Computed values

Compound  Symmetry  System  Theory  Remark  Highest Γ-point phonon frequency [cm⁻¹]  expt.
HfSSe  P3m1  biaxially strained by +2% in the (0001) plane, cell otherwise fixed  PBE+D3(BJ)  without LO-TO splitting  291  -
V<sub>2</sub>N (divanadium nitride)  I4<sub>1</sub>/amd  -  SevenNet-l3i5 (machine-learned potential)  without LO-TO splitting  634  -
Hg<sub>2</sub>Cd<sub>2</sub>O<sub>3</sub>S  P4/mmm  -  DFT-PBE  without LO-TO splitting  476  -
Cu<sub>2</sub>AgF<sub>4</sub>  Cmmm  -  SevenNet-0 (machine-learned potential)  without LO-TO splitting  490  -
211 MAX phase Hf<sub>2</sub>AlC  -  -  MACE-MPA-0 (machine-learned potential)  without LO-TO splitting  461  -
L10 NiFe  P4/mmm  biaxially strained by +2% in the (001) plane, cell otherwise fixed  DFT-PBEsol  without LO-TO splitting  281  -
cubic lead(II) titanate  Pm-3m  -  vdW-DF-cx  without LO-TO splitting  494  PbTiO3 (tetragonal, P4mm): highest zone-centre phonon = 794 cm⁻¹ (single crystal, A1(LO3) mode, Raman)
In<sub>2</sub>PSb  P-4m2  sheared by +3.6% between the [100] and [001] axes  PET-OMat-S (machine-learned potential)  without LO-TO splitting  265  -